First-principles data

compound, symmetry, case, theory, remark, top optical phonon [cm⁻¹], lab value
kesterite-type copper zinc germanium sulfide, -, "+3% biaxial strain parallel to (110), zero out-of-plane strain", r²SCAN, without LO-TO splitting, 340, -
trigonal ZrTi2HfN4, P3m1, -, MACE-MPA-0 (machine-learned potential), without LO-TO splitting, 620, -
rhombohedral InZr2As, R3m, -, r²SCAN, without LO-TO splitting, 270, -
trigonal Y3As2Bi, P-3m1, biaxially strained by +1.6% in the (0001) plane, PET-OMat-S (machine-learned potential), without LO-TO splitting, 181, -
rhombohedral LiClF6, R-3, -, HSE06, doubtful: it relaxed to a cell whose proportions differ from the given one's by over 8%; without LO-TO splitting, 665, -
rhombohedral AlBAs2, R3m, -3% [1-100] uniaxial strain, PBEsol, doubtful: the smearing may have much effect on the result; without LO-TO splitting, 631, -
monoclinic Ga2Ag2S3Te, C2, biaxially strained by +3% in the (001) plane, HSE06, without LO-TO splitting, 324, -
orthorhombic Sn2CuAuPt4, Amm2, -, SevenNet-l3i5 (machine-learned potential), without LO-TO splitting, 179, -
Cs2Na2HgAs2, R-3m, -, HSE06, without LO-TO splitting, 237, -
tetragonal Mo5Nb2V, I4/mmm, -, PBEsol, without LO-TO splitting, 278, -
MgZn4O5, R3m, -, r²SCAN, without LO-TO splitting, 624, -
triclinic Zr2Hf4Mg3, P-1, P = 2 GPa, PET-MAD-S 1.6 (machine-learned potential), without LO-TO splitting, 240, -
monoclinic In4BAs2PSb2, Cm, biaxially strained by -1.6% in the (001) plane, r²SCAN, without LO-TO splitting, 576, -
cubic Mg3VSe4, P-43m, -, PBEsol, without LO-TO splitting, 312, -
tetragonal Al2CdGeN4, I-42m, -, PET-OMat-S (machine-learned potential), without LO-TO splitting, 695, -
monoclinic Sn2WZrS8, C2/m, -, r²SCAN, without LO-TO splitting, 358, -
tetragonal PbSnZn2Sb4, I-4, P = 1.5 GPa, PBEsol, without LO-TO splitting, 213, -
trigonal KCsAsH, P3m1, -, r²SCAN, without LO-TO splitting, 1976, -
cubic Co4IrSc, F-43m, -, r²SCAN, without LO-TO splitting, 335, -
CuZnIn, F-43m, -, PBEsol, without LO-TO splitting, 187, -
LiIrBi2O6, R3, -, r²SCAN, without LO-TO splitting, 627, -
tetragonal InTa2, I4/mmm, -, PBEsol, without LO-TO splitting, 187, -
2H graphite (carbon), -, +2% [1-100] uniaxial strain, vdW-DF3-opt1, doubtful; without LO-TO splitting, 1556, "unstrained C (graphite, P63/mmc): highest zone-centre phonon = 1588 cm⁻¹ (E1u infrared-active mode, infrared spectroscopy)"
TaIr, P4/mmm, -, LDA, without LO-TO splitting, 183, -
tetragonal SnRhSr, P4/nmm, +3% [110] uniaxial strain, MACE-MPA-0 (machine-learned potential), without LO-TO splitting, 162, -
orthorhombic Zn3MgSe3Te, Pmm2, in the unit cell of CdZn3Se3Te, PET-OMAD-S (machine-learned potential), without LO-TO splitting, 303, -
rhombohedral ScYO2, R-3m, -, PET-OMat-S (machine-learned potential), without LO-TO splitting, 618, -
monoclinic SrGe4O9, C2, -, MACE-MPA-0 (machine-learned potential), without LO-TO splitting, 816, -
rhombohedral Mg6SeTe5, R3, "+3% biaxial strain parallel to (10-10), zero out-of-plane strain", r²SCAN, without LO-TO splitting, 258, -
MgZn5Se6, P3m1, -, PBEsol, without LO-TO splitting, 324, -
tetragonal Rh2Hf2AsP, P-4m2, -, SevenNet-0 (machine-learned potential), without LO-TO splitting, 205, -
tetragonal InPd6Hf, P4/mmm, -, PBEsol, without LO-TO splitting, 203, -